HSE06 gives a Si dangling bond (backed by two Si and one Ge, a centre of the Pb family) near the interface of SiO₂/Si₀.₅Ge₀.₅(001) strained to Si (0.9 Å into the Si0.5Ge0.5 from interface 1, total charge 0, reaction: Si-H + HF → Si-F + H2) (remark: one path at one site in one model; the products have a lower arrangement; not checked against measurements) an E_final − [E(isolated neutral passivated site) + E(HF, gas)] of -0.50 eV.